Calculated properties

Crystal	Space group	Case	Functional	Remark	Result
Mo2C	Pbcn	W on Mo's site, rich limits set by the pure elements or spontaneous vacancies, ignoring other compounds	RPBE on r²SCAN geometries	not checked against measurements	solution energy (Mo-rich, W from bulk W) 0.12 eV; solution energy (C-rich, W from bulk W) -0.15 eV
the reaction CH3C(CH)C(CH)CH3* → CH3C(C)C(CH)CH3* + H* on Ru(10-11)	-	-	RPBE//rev-vdW-DF2	-	activation barrier from the adsorbed reactant 0.29 eV
4H-SiC	-	complex formed by substitutional fluorine on the carbon site and substitutional phosphorus on the carbon site, 4H polytype, charge 0, on the C site with 4 Si at 1.89 Å, atom: Si with 2 C at 1.88 to 2.06 Å, 1 F at 2.16 Å, 1 P at 2.27 Å and 1 Si at 2.38 Å, 2.2 Å from the defect	PBEsol ΔSCF on r²SCAN geometries	such values missed their lab check; the frozen core may make Si's shifts 10 to 20% too large	core-level Si 2p binding-energy shift (relative to the same site in the perfect crystal) -0.62 eV; core-level Si 2p binding-energy shift (relative to the mean over Si's sites in the perfect crystal) -0.59 eV
Ti2AlC	No. 194	substitutional cobalt on the titanium site	PBEsol on r²SCAN geometries	not checked against measurements	solution energy (against bulk Co and bulk Ti) 2.15 eV
Mo((CH3)3CN)2(N(CH3)2)2 adsorbed on Mo/Si-terminated tetragonal MoSi2(110)	-	-	rev-vdW-DF2	this method missed its lab check on binding energies	harmonic free energy of adsorption at 10 Pa (200 °C) -1.23 eV; harmonic free energy of adsorption at 10 Pa (300 °C) -0.82 eV; harmonic free energy of adsorption at 10 Pa (400 °C) -0.41 eV
SiCl4 on the fluorinated (001) surface of monoclinic ZrO2 carrying 7.5 bridging F atoms per nm²	-	coverage 0.93 per nm², reacted: split into SiCl3 (on O and Zr) and Cl (on Zr), 1 Si-Cl bond opened	RPBE-D3//r²SCAN+rVV10	not checked against measurements; other products may be lower	reactive adsorption energy from the gas (negative if exothermic) -0.94 eV
fluorinated α-Al2O3(0001) with 15.3 F/nm²	-	ligand transfer F* + AlCl(CH3)2 → Cl* + AlF(CH3)2, which hands Cl to a top Al atom (originally bonded to 3 O and 3 F; already with 2 Cl in place of as many F), surface unit cell of 1.37 nm²	RPBE//r²SCAN+rVV10	not checked against measurements; a state may be metastable	reaction energy (from the separated reactants to the separated products, in the surface's lowest form found) 1.38 eV
tetragonal (P42/nmc) Hf0.5Zr0.5O2 with Sr on 3.12% of the cation sites and compensating vacancies on 1.56% of the O sites	-	clamped to the polar phase's (001) plane at 0% biaxial strain, in its own lowest orientation, one quasi-random Zr16Hf15SrO63 cell	r²SCAN+rVV10	not checked against measurements; the tetragonal cell is distorted, and is tetragonal only on average	calculated band gap (counting any defect levels) 4.49 eV
clean (110) surface of RuAl	-	C atom (bonded to 2 H and 2 C; one of 2 alike) of intact adsorbed tricarbonyl(1,3-cyclohexadiene)ruthenium, adsorbed at an areal density of 1.00/nm²	r²SCAN ΔSCF on r²SCAN+rVV10 geometries	not checked against measurements; a charge-transfer final state, so the main line may lie higher	core-level C 1s binding-energy shift (relative to C bonded to 2 H and 2 C in gaseous Ru(chd)(CO)3, after adding the adsorbate-free surface's work function) -1.25 eV; final-state (screening) part of the C 1s shift (relative to C bonded to 2 H and 2 C in gaseous Ru(chd)(CO)3, after adding the adsorbate-free surface's work function) -1.56 eV
wurtzite AlN co-doped with Ca (16.7% of cation sites) and Zr (16.7% of cation sites)	-	(0001) film, 0% epitaxial strain, one Al32Ca8Zr8N48 SQS supercell, single-domain state	DFT (PBEsol)	not checked against measurements	elastic constant C11 253 GPa; elastic constant C12 129 GPa; elastic constant C13 114 GPa; elastic constant C33 201 GPa; elastic constant C44 75 GPa
the gas-phase ion-pair formation e⁻ + GeCl3(O2CH) → GeCl3⁻ + O2CH⁺ (rearranged) + e⁻	-	-	r²SCAN-D4//ωB97X-D3(BJ)	not checked against measurements	thermochemical threshold energy at 0 K 7.50 eV
NiCp2 adsorbed on hydroxylated anatase TiO2(001), with 4.7 terminal OH per nm²	-	molecular adsorption, coverage 0.78 nm⁻²	r²SCAN+rVV10	not checked against measurements; the gap nearly closes, so it's sensitive to the cell and method; the real surface's reconstruction is left out	adsorption energy (negative if bound) -0.72 eV
charge-compensated In-doped tetragonal HfO2 (P42/nmc) with In on 12.5% of cation sites and vacancies on 3.12% of O sites	-	no applied stress, one SQS realization with cell contents Hf28In4O62	DFT (PBEsol)	not checked against measurements; the tetragonal cell is distorted, and is tetragonal only on average; the cell is held, and may deform if free	mean optical permittivity 5.12
gaseous HfF4(C2H4)⁻	-	doublet, anion of: (ethylene)tetrafluorohafnium	ωB97X-D3(BJ)	-	Hirshfeld charge on the Hf atom 0.67 e; least positive Hirshfeld charge on one F atom -0.35 e; most positive Hirshfeld charge on one F atom -0.34 e; Hirshfeld charge on the ethylene ligand -0.30 e; Hirshfeld spin population on the Hf atom 0.22; Hirshfeld spin population on each F atom 0.01
alpha-quartz SiO2	-	complex formed by substitutional gallium on the silicon site and substitutional nitrogen on the oxygen site, charge -1, spin 1/2, about C1 symmetry, nucleus: O with 2 Si at 1.61 to 1.63 Å, 2.68 Å from the atom with the most spin	DD-PBE0 on HSE06 geometries	-	isotropic ¹⁷O hyperfine coupling a -6.23 MHz; axial ¹⁷O hyperfine coupling b (A∥ = a + 2b) -5.57 MHz; quadrupole coupling eQVzz/h of ¹⁷O -5.29 MHz; net spin on the atom (in its Voronoi cell) 0.029 electrons
the reaction Mo(PF2)2(PF3)2* → Mo(PF2)2(PF3)* + PF3* on Mo(110)	-	-	RPBE//rev-vdW-DF2	only an estimate, as no saddle converged	activation barrier from the adsorbed reactant 0.75 eV